Computed values

Ni₂B [I4/mcm, no. 140], (001) surface orientation, in-plane transport direction orthogonal to [100], no grain boundaries, purely diffuse surface scattering
functional: r2SCAN + a Boltzmann size-effect model
remark: not checked against measurements; its bulk resistivity comes from a calculation that missed its lab check
line resistivity at 295 K (5 nm CD, aspect ratio 1): 21.0 μΩ cm
line resistivity at 295 K (10 nm CD, aspect ratio 1): 15.5 μΩ cm
line resistivity at 295 K (20 nm CD, aspect ratio 1): 12.6 μΩ cm

surface-bound Al(N(CH₃)₂)(CH₃) on the (110) facet of gamma-phase TiAl terminated by aluminum atoms
functional: rev-vdW-DF2
shortest adsorbate-to-substrate Al–Ti bond distance: 2.71 angstrom
shortest adsorbate-surface Al-Al bond length: 2.79 angstrom
shortest adsorbate-to-substrate N–Al bond distance: 1.99 angstrom
d(Al–C) in the adsorbate: 1.99 angstrom
d(Al–N) in the adsorbate: 2.01 angstrom
d(C–N) in the adsorbate: 1.48 angstrom

ordered Hf₀.₅Zr₀.₅O₂ [Pc, no. 7], nitrogen-on-oxygen substitution, polar orthorhombic phase, Hf and Zr in alternate (001) planes, charge +2, spin 1/2, on the O site with 2 Hf and 1 Zr at a mean 2.11 Å, about C1 symmetry, nucleus: Zr with 7 O at 2.02 to 2.45 Å, 3.25 Å from the atom with the most spin
functional: HSE06
remark: the isotropic part lacks core polarization
axial hyperfine parameter b of ⁹¹Zr (defined by A∥ = a + 2b): -2.20 MHz

4H-SiC [P6₃mc, no. 186], titanium-on-silicon substitution, 4H polytype, charge -1, spin 1/2, on the quasi-cubic site of Si, about C1 symmetry, nucleus: Si with 4 C at 1.84 to 1.90 Å, 3.18 Å from the atom with the most spin, the lower in isotropic coupling's size of 2 such
functional: HSE06
remark: not fully relaxed; sensitive to the k-mesh; the isotropic part lacks core polarization
A_iso(²⁹Si): -26.4 MHz
²⁹Si dipolar hyperfine coupling T (A∥ = a_iso + 2T): -1.05 MHz

thermal ALD of IrAl on Al/Ir-terminated IrAl(110) from Ir(C2H4)2Cp, then AlH3(N(CH3)3), doses: 10 Pa for 2 s then 100 Pa for 10 s, with 5 s purges
functional: a mean-field microkinetic model on r2SCAN+rVV10//rev-vdW-DF2 (worse than guessing on published processes)
remark: this model missed its lab check; the model has no sink for the precursor's carbon, so any that stays limits growth; the cycles deposit an excess of the co-reactant's metal, with solid AlN favoured; the co-reactant alone keeps depositing its own metal
net Al atom uptake per ALD cycle at 200 °C: 3.8 atoms/nm²
net Ir atom uptake per ALD cycle at 200 °C: 0.00 atoms/nm²
net Al atom uptake per ALD cycle at 300 °C: 790 atoms/nm²
net Ir atom uptake per ALD cycle at 300 °C: 0.015 atoms/nm²

amorphous In-Ga oxide (In:Ga = 3:1), O atom (bonded to 2 In and 1 Ga at 1.85 to 2.21 Å), defect-free, quenched sample 1
functional: r2SCAN with semicore states
remark: such values missed their lab check; a learned potential made the glass
¹⁷O quadrupolar coupling constant C_Q: 4.38 MHz

gas-phase dissociative ionization e⁻ + AlMe(iPr) → Al(iPr) + CH3⁺ + 2 e⁻
functional: r2SCAN-D4//ωB97X-D3(BJ)
remark: not checked against measurements
0 K thermochemical limit for the reaction: 12.18 eV

interstitial O in non-crystalline Ga-Zn oxide of metal ratio Ga:Zn = 1:5, charge -2, as an oxide ion, with O bonded to Zn at 1.99 Å, Zn at 2.05 Å, Zn at 2.10 Å, Zn at 2.27 Å, Zn at 2.49 Å
functional: r2SCAN
remark: a learned potential made the glass
wavenumber of the highest harmonic normal mode of the defect in a frozen host: 437 cm⁻¹
QTAIM charge of that O atom: -1.31 e

elementary step Al(CH₃CH(CH₂)CH₃)2(Me-amd)* → Al(CH₃CH(CH₂)CH₃)(Me-amd)* + CH₃CH(CH₂)CH₃* over RhAl(110) with mixed Al/Rh termination, Me-amd: N,N'-dimethylacetamidinate
functional: RPBE//rev-vdW-DF2
remark: the reactant is unbound in this method, so this means little
activation energy from the adsorbed reactant: 0.32 eV

the reaction CH3OH* → CH2OH* + H* on Rh(111) precovered with 6.0 Cl per nm², 1.01 nm² cell
functional: harmonic transition-state theory on rev-vdW-DF2
remark: this method missed its lab check on clean surfaces' barriers; any barrier to entering the layer is left out
log10(s_r) at 300 °C, with s_r the reactive sticking coefficient without blocking by the layer: -4.1

MoO(PhMe) adsorbed on Mo(110)
functional: RPBE//rev-vdW-DF2
remark: the same calculation in rev-vdW-DF2 missed its lab check
E_form using solid Mo and CH₄, H₂O and H₂ gases as references: 6.83 eV

one Pt atom on defect-free freestanding single-layer 1H-MoSe₂
functional: r2SCAN+rVV10
remark: this method missed its lab check; the top is a crossing of two electronic states
saddle-point energy for permeation relative to the free atom: -0.72 eV
formation energy of the pass-through transition state, referenced to bulk Pt: 5.39 eV

O-site N dopant in amorphous InGaZnO (In/Ga/Zn = 1/1/2), at the oxygen site bound to zinc at 1.97 and 2.07 Å and to indium at 2.13 and 2.29 Å prior to defect formation
functional: DD-PBE0
remark: a learned potential made the glass; not checked against measurements, and a related check on crystals missed; one site in one model
charge-state transition level (+/-) under the CBM: 1.48 eV
charge-state transition level (+/-) referenced to the VBM: 1.93 eV

alpha-Ga2O3 [R-3c], interstitial K
functional: r2SCAN with HSE06 band edges + a hydrogenic model with r2SCAN's band mass
remark: a lower state may be missing; the host's gap may be too narrow
charge-state transition level (+/0) referenced to the VBM: 4.62 eV
charge-state transition level (+/0) under the CBM: 0.02 eV

a-InGaZnO₄ model prepared by cooling at 270 K/ps, In atom (bonded to 5 O; 3.09 Å from the defect) at interstitial H (charge +1; as a hydroxyl; nearest metals In at 2.7 Å, Zn at 2.8 Å, In at 2.8 Å, In at 3.1 Å and In at 3.1 Å)
functional: HSE06 on r2SCAN geometries
remark: such values missed their lab check, which had only other elements; a learned potential made the glass; includes a lasting rearrangement of the glass
C_Q(¹¹⁵In): 333 MHz

the gas-phase dissociative electron attachment e⁻ + RuHCl2 → RuCl2 + H⁻
functional: ωB97M-V//ωB97X-D3(BJ)
remark: not checked against measurements
0 K thermochemical limit for the reaction: 1.48 eV

Ca/Ti co-doped zinc-blende GaN (16.7% Ca and 16.7% Ti, as fractions of cation sites), unstressed, disorder represented by a single Ga₃₂Ca₈Ti₈N₄₈ quasirandom cell
functional: r2SCAN
remark: not checked against measurements
unit-cell edge length a: 4.636 angstrom

bond-breaking step that turns adsorbed CCN into adsorbed C2 plus nitrogen adatom on Al/Co-terminated CoAl(110)
functional: rev-vdW-DF2
remark: not checked against measurements; the program warned about an electronic state
reaction energy for separately adsorbed reactants and products: -0.36 eV

gas-phase reaction TaF4(OtBu) → TaF4 + OtBu
functional: ωB97M(2)//PBE0-D3(BJ)
remark: not checked against measurements
bond dissociation energy at 298 K (as an enthalpy): 466.5 kJ/mol

interstitial F in a stack of amorphous Al2O3 between W(110) electrodes with 6.2 more O per nm², 1.8 Å from the electrode's outer plane at interface 1, 8.8×10¹³ per cm²
functional: LAK
remark: one site in one model; unstable Bader basins
defect-induced gain in Bader electrons of the electrode: -0.62
Bader charge on F: -0.83 e

Sc-doped wurtzite GaN with Sc on 16.7% of cation sites, (0001)-oriented film at -1% epitaxial strain, biaxial, one Ga₄₀Sc₈N₄₈ special quasirandom structure, uniform switching through the hexagonal layered (h-BN-type) phase
functional: r2SCAN
remark: the same calculation in r2SCAN+rVV10 missed its lab check; real films switch at far lower fields
intrinsic E_c from the steepest slope of the path (forward): 39.1 MV/cm
intrinsic coercive field from the maximum slope of the switching path, backward: 39.3 MV/cm

diamond cubic Si, osmium interstitial defect, charge +1, spin 1/2, about D2d symmetry, nucleus: Si with 4 Si at 2.33 to 2.39 Å and 1 Os at 2.46 Å, 2.46 Å from the atom with the most spin, mean of 4 alike
functional: HSE06
remark: sensitive to the k-mesh; the isotropic part lacks core polarization
A_iso(²⁹Si): -11.1 MHz
²⁹Si dipolar hyperfine coupling T (A∥ = a_iso + 2T): -10.1 MHz

B-Ta₂O₅, silicon interstitial defect
functional: r2SCAN with HSE06 band edges + a polaron self-interaction correction
remark: a lower state may be missing; an unsure finite-size correction
zero-phonon line for hole capture in charge state +3: 3.75 eV
reorganisation energy λ for hole capture by a centre of charge +3: 0.97 eV
average phonon energy for hole capture in charge state +3: 79 meV
lower bound on the Huang–Rhys factor S for hole capture in charge state +3: 12.2
classical barrier for nonradiative hole capture in charge state +3: 2.00 eV
emission linewidth at 300 K for hole capture by the +3 charge state: 0.68 eV

gas-phase dissociation Ni(OH)(acac)⁺ → Ni(acac)⁺ + OH, acac: acetylacetonato
functional: ωB97M-V//ωB97X-D3(BJ)
remark: not checked against measurements; a ground state's spin is unsure; spin-contaminated
0 K dissociation energy: 2.29 eV